DFT results

crystal	case	functional	remark	result
CH(O)CHCHCHCHCH ring adsorbed on Ir(211)	-	r²SCAN+rVV10//rev-vdW-DF2	the same calculation in rev-vdW-DF2 missed its lab check	formation energy E_f with respect to gaseous H2O, CH4 and H2 5.08 eV
Pt(CO)(PH3) + CO dissociation channel of the isolated Pt(CO)2(PH3) molecule	-	CCSD(T)//ωB97X-D3(BJ)	not checked against measurements	0 K bond dissociation energy 0.84 eV
V_O filled by one H in amorphous Ga-Zn-O, Ga:Zn = 1:5	two H–Zn bonds (1.62 Å, 1.66 Å), first O neighbour of H at 2.44 Å, defect in the -1 charge state	r²SCAN	a learned potential made the glass; this method's wavenumbers just missed their lab check	frequency of the highest harmonic H mode 1782 cm⁻¹; q_Bader(H) -0.45 e
amorphous mixed oxide of indium, gallium and zinc in the atomic proportions 1:1:2	O vacancy holding two H (charge +1; as two H on metals; the missing O was bonded to 1 Ga and 2 Zn; nearest metals Ga at 1.9 Å, Zn at 2.0 Å, Zn at 2.2 Å, Zn at 3.2 Å and Ga at 3.3 Å)	HSE06 on r²SCAN geometries	not checked against measurements; a learned potential made the glass; the structure isn't a minimum in HSE06; this form is never the stable one in HSE06	second-moment width √M2 of the full In, Ga and H ESR hyperfine envelope 15.8 mT; rms EPR linewidth ΔB_rms (whole pattern, In, Ga and H hyperfine structure, top-contributing nucleus left out) 4.9 mT; spin delocalization (participation ratio, fraction of the ~160-atom cell) 0.050
nitrogen substituting for oxygen in amorphous indium gallium oxide with In:Ga = 1:2	arithmetic mean of 4 sites, each with 2 In and 1 Ga adjacent to the replaced O atom	HSE06	a learned potential made the glass; not checked against measurements, and a related check on crystals missed	O-vacancy filling reaction energy vs. ½N2 (q_empty = 0, q_filled = -1, EF at CBM, favorable below zero) 0.25 eV; O-vacancy filling reaction energy vs. ½N2 (q_empty = +2, q_filled = -1, EF at CBM, favorable below zero) -0.76 eV
amorphous mixed oxide of indium, gallium and zinc in the atomic proportions 1:4:1	O atom (bonded to 2 Ga and 1 Zn; 3.92 Å from the defect) at interstitial H (charge -1; as a hydroxyl; nearest metals Ga at 2.4 Å, Ga at 2.4 Å, Ga at 2.4 Å, Ga at 2.5 Å and Ga at 2.8 Å)	r²SCAN	such values missed their lab check; a learned potential made the glass; it may ionize in a larger cell; metals trap two of the electrons, and in HSE06 such forms are almost never as stable as charge +1	NQCC C_Q for ¹⁷O 4.74 MHz; quadrupolar asymmetry 0.42
clean tungsten (110) surface	reaction BuSH → C4H9* + S* + H* (in which further bonds part too; BuSH = butanethiol), 1.13 nm² supercell	r²SCAN+rVV10	not checked against measurements; other bonds change too	E(adsorbed products) − E(separated reactants), with the surface annealed -5.55 eV
InP(001)-2×2:H	reaction Zn(CH3)2(g) + H* → ZnCH3* + CH4(g) (exchange with a surface group; the molecule's C atom bonds to the surface group's H atom, and the rest of the molecule stays on the surface) at a surface P atom, one H atom per surface dimer, 1.39 nm² supercell	transition-state theory on rev-vdW-DF2//r²SCAN+rVV10	not checked against measurements	log rate (base 10, s⁻¹ per free site) with the gas at 1 Torr as the initial state, at 400 °C -2.5; log rate (base 10, s⁻¹ per free site) with the gas at 1 Torr as the initial state, at 550 °C -1.7; log rate (base 10, s⁻¹ per free site) with the gas at 1 Torr as the initial state, at 700 °C -1.0; lg(k/s⁻¹), adsorbed state → TS, at 400 °C 5.1; lg(k/s⁻¹), adsorbed state → TS, at 550 °C 6.4; lg(k/s⁻¹), adsorbed state → TS, at 700 °C 7.3
polar orthorhombic HfO2 (space group 29) with cation-site Ca at 3.12% and compensating O vacancies on 1.56% of the O sublattice	(001) film, +3% epitaxial strain, one Hf31CaO63 SQS supercell	r²SCAN+rVV10	-	average volume per cation 34.74 Å^3; average polar anion displacement relative to the fluorite structure 0.235 Å; average in-plane normal stress, (σ1 + σ2)/2, tension positive 11.3 GPa
c-C5H6/TiN(100) (N/Ti-terminated)	-	RPBE//rev-vdW-DF2	the same calculation in rev-vdW-DF2 missed its lab check	surface binding energy of the adsorbate, Eb (negative if bound) 0.31 eV; formation energy (reference species: CH4(g), H2(g)) 6.81 eV
anatase TiO2 with 5 Sn for Ti in 8 formula units	one quasi-random cell, stress-free, space group P2, the ideal anatase cell's axes a ≤ b	PBEsol	the same calculation in r2SCAN+rVV10 missed its lab check	soft phonon frequency for polarization along a 253 cm⁻¹; soft-mode frequency (E ∥ b) 253 cm⁻¹; soft-mode frequency along the c axis 299 cm⁻¹; fractional soft-mode contribution to ε_ion along a 0.19; fraction of the b-axis ionic permittivity due to the soft mode 0.19; relative weight of the soft mode in the phonon part of the permittivity (E ∥ c) 0.14
step from cyclo[C(C(CH3)2)CHCHC(CH3)CHCH]* and O* (initial state) to cyclo[C(C(CH2)(CH3))CHCHC(CH3)CHCH]* and OH* (final state) on the Ru(0001) facet	-	harmonic transition-state theory on RPBE//rev-vdW-DF2	-	base-10 logarithm of the per-site forward rate constant in s⁻¹ at 200 °C and unit coverages -3.1; base-10 logarithm of the per-site forward rate constant in s⁻¹ at 300 °C and unit coverages -0.4; base-10 logarithm of the per-site forward rate constant in s⁻¹ at 400 °C and unit coverages 1.6; log10 of the backward rate constant in site⁻¹ s⁻¹ at 300 °C and unit coverages 2.1
N dangling bond (backed by two Si) near the interface of nitrided SiO2 on Si0.75Ge0.25(110) strained to Si	0.3 Å into the amorphous SiO2 from interface 2, total charge +1, reaction: N-H → bare N + H in a nearby bond	HISS + transition-state theory with a kT/h prefactor	one path at one site in one model; the atom ends bonded to another, not bare; the bonds that change differ from those named; a carrier stays in the bands, so the reacting atoms have another charge; not checked against measurements	zero-point-corrected log10 of the reverse reaction rate in s⁻¹ at 125 °C -20.1; zero-point-corrected log10 of the reverse reaction rate in s⁻¹ at 400 °C -6.4
CH3CH2CH2CH2 adsorbate on the Co/Si-terminated CoSi(100) facet	-	RPBE//rev-vdW-DF2	the same calculation in rev-vdW-DF2 missed its lab check	formation energy (reference species: CH4(g), H2(g)) 3.12 eV
gas-phase dissociative electron attachment e⁻ + Se(NHMe)2 → Se(NHMe)⁻ + NHMe	-	r²SCAN-D4//ωB97X-D3(BJ)	not checked against measurements	Eth (thermochemical, 0 K) 0.60 eV
SiFI2* → SiFI* + I* on the Si-terminated TaSi2(10-12) surface	-	harmonic transition-state theory on optB88-vdW//rev-vdW-DF2	the same calculation in rev-vdW-DF2 missed its lab check on barriers; the surface itself rearranges	log10 of the backward rate constant in site⁻¹ s⁻¹ at 300 °C and unit coverages 9.3
wurtzite CoO(0001) with 5.7 bridging OH per nm² (a model of native cobalt oxide)	reaction O-H* + HfCl4 → O-HfCl3* + HCl, 10 Pa gas pressure, 1.40 nm² cell	transition-state theory on optB88-vdW//r²SCAN+rVV10	r2SCAN+rVV10 missed its lab check on sticking probabilities; includes a rearrangement of the surface; other bonds change too; the products lie above the transition state; the saddle covers only an earlier part of the step; the saddle covers only part of the step; this method nearly closes the oxide's gap; with estimated vibrations	log10(r_net / s⁻¹) per site at 150 °C, competing reactions neglected 2.4; log10(r_net / s⁻¹) per site at 250 °C, competing reactions neglected 4.0; log10(r_net / s⁻¹) per site at 350 °C, competing reactions neglected 4.1; log10(r_net / s⁻¹) per site at 450 °C, competing reactions neglected 4.0
aniline adsorbed on Si(100)-(2×1), with one H on each dimer atom	molecular adsorption, coverage 0.85 nm⁻²	r²SCAN+rVV10	-	minimum nonbonded C(ads)···H(surf) distance 2.69 Å
clean monoclinic WO3(001)	ordered monolayer of the phosphonic acid C6H7O3P (R-PO(OH)2 → RPO3H* + H*, R = phenyl, H* on a surface anion), grafting density 1.84 molecules/nm², 1 per simulation cell	BEEF-vdW on rev-vdW-DF2 geometries	not checked against measurements; protons moved, so the layer isn't quite the equation's product	reaction energy per molecule relative to the uncoated surface and gas-phase molecules (negative = favorable) -1.64 eV
Gd-doped wurtzite Al0.75Sc0.25N with Gd on 16.7% of cation sites	0 GPa, Al28Sc12Gd8N48 quasirandom supercell, single configuration, one polar domain	PBEsol	the same calculation in r2SCAN+rVV10 missed its lab check	piezoelectric modulus d33 29.6 pm/V; piezoelectric modulus d31 -11.5 pm/V; piezoelectric modulus d15 -4.1 pm/V; effective piezoelectric coefficient d33,f of a clamped film along c 13.83 pm/V
reaction Co(Cp)* + O* → Co(cyclo[CCHCHCHCH])* + OH* on Co(0001)	-	RPBE//rev-vdW-DF2	this method puts whole depositions too far uphill	reaction energy relative to isolated adsorbed species, without coadsorbate interactions 1.08 eV
reaction Co(SiCl3)(CO)2(g) + e⁻ → Co(CO)2(g) + SiCl3⁻(g)	-	r²SCAN-D4//ωB97X-D3(BJ)	not checked against measurements; the double hybrid and the other functionals disagree; a ground state's spin is unsure	Eth (thermochemical, 0 K) -0.62 eV
[PtCl(H2O)3]+ in water	square-planar geometry, singlet state	B3LYP-D4/C-PCM with no outer waters	-	d(O–H) of the most positively charged hydrogen 0.976 Å; E_ZPE 206.5 kJ/mol; coordination number of platinum 4
a-HfO2 (6.7 OH/nm²)	reaction O-H* + Hf(NEtMe)4 → O-Hf(NEtMe)3* + HNEtMe (Hf(NEtMe)4 = tetrakis(ethylmethylamido)hafnium) at a full inhibitor layer of acetic acid (bound by AcOH + OH* → C2H3O2* + H2O; 6.7 per nm²), less one molecule per cell,, 1.19 nm² supercell	optB88-vdW//r²SCAN+rVV10	not checked against measurements; a surface atom is drawn up, over an unknown barrier; one patch of a glass that a learned potential made	reaction energy with the products still adsorbed, referenced to the separated reactants -0.95 eV